Crystal & Symmetry & System & Functional & Remark & Result \\
\hline
NbRuGe & P-6m2 & neutral Ru vacancy, 36-atom cell & optB88-vdW & - & average DOS within approximately ±0.4 eV of the Fermi level 0.619 states/eV per atom \\
Au2InSn3 & P-6m2 & Al atom occupying a Sn lattice site (AlSn) (site 4 of 4), 1 in 18 & PBEsol & doubtful & average DOS within approximately ±0.4 eV of the Fermi level 0.455 states/eV per atom \\
Fe & Fm-3m & - & WC & - & average DOS within approximately ±0.4 eV of the Fermi level 1.625 states/eV per atom \\
Nb2Co3Cu & R-3m & neutral Co on the Nb site (CoNb), 24-atom cell & HSE06 & doubtful: the cells may be in different spin or electronic states, so their differences needn't come from the stated change & average DOS within approximately ±0.4 eV of the Fermi level 0.451 states/eV per atom; total spin moment per cell 27.86 Bohr magnetons \\
W6PdIr & Pm-3 & - & LAK & - & average DOS within approximately ±0.4 eV of the Fermi level 0.882 states/eV per atom; E_mix (ref. W3Ir and W3Pd, both Pm-3n) 4.045 meV per atom \\
Ru2NiB2 & P4/mbm & neutral B-site vacancy (VB), 40-atom cell & SG4 & - & average DOS within approximately ±0.4 eV of the Fermi level 0.655 states/eV per atom \\
CrB-type ZrSi & - & Cd atom occupying a Zr lattice site (CdZr), 12.5% Cd & r2SCAN+SOC & - & average DOS within approximately ±0.4 eV of the Fermi level 0.376 states/eV per atom \\
MoPd6Zn & P4/mmm & - & r2SCAN & - & average DOS within approximately ±0.4 eV of the Fermi level 0.571 states/eV per atom \\
LaIrAl6 & P4/mmm & Ge atom occupying an Al lattice site (GeAl) (9-fold site), 1 in 24 & AM05 & - & average DOS within approximately ±0.4 eV of the Fermi level 0.330 states/eV per atom \\
MoPd8 & I4/mmm & - & optB88-vdW & - & average DOS within approximately ±0.4 eV of the Fermi level 0.978 states/eV per atom \\
ordered Hf1.5Zr1.5Co2Si3 & Amm2 & Ni atom occupying a Co lattice site (NiCo) (site 2 of 2), 1 in 12 & r2SCAN & - & average DOS within approximately ±0.4 eV of the Fermi level 0.683 states/eV per atom \\
Y2Au2Si3 & P2_1/m & neutral Si-site vacancy (VSi) (6-fold site), 28-atom cell & r2SCAN & - & average DOS within approximately ±0.4 eV of the Fermi level 0.286 states/eV per atom \\
BaRh6Si4 & P-6m2 & Ga substituting for Si (9-fold site), 1 in 12 & r2SCAN+SOC & - & average DOS within approximately ±0.4 eV of the Fermi level 0.370 states/eV per atom \\
AuGa & Pnma & - & PBEsol & - & average DOS within approximately ±0.4 eV of the Fermi level 0.265 states/eV per atom \\
Hf5In3 & Cmmm & neutral B interstitial, 32-atom cell & N12 & - & average DOS within approximately ±0.4 eV of the Fermi level 0.790 states/eV per atom \\
HfZr2W3N6 & P3 & - & HSE06 & - & average DOS within approximately ±0.4 eV of the Fermi level 0.113 states/eV per atom \\